1. IrCu (R3̄m): PBEsol energy of formation 0.12 eV/atom
2. Ba2LaAgF8 (I4/mmm): r2SCAN+D4 energy of formation -3.77 eV/atom
3. NiAlP (F-43m): RPA@r2SCAN energy of formation -0.50 eV/atom
4. HfGaSi (Imma): r2SCAN energy of formation -0.19 eV/atom
5. Mg₂ScCu (F4̄3m): MACE-MPA-0 (machine-learned potential) energy of formation -0.07 eV/atom
6. ordered Sr₀.₂₅Ca₀.₇₅NiC (I4̄2m): PBEsol energy of formation 0.04 eV/atom
7. YZrSnC (P3̄m1): r2SCAN energy of formation -0.78 eV/atom
8. Sc₂Cu₃RhSi₄ (C222): r2SCAN energy of formation -0.65 eV/atom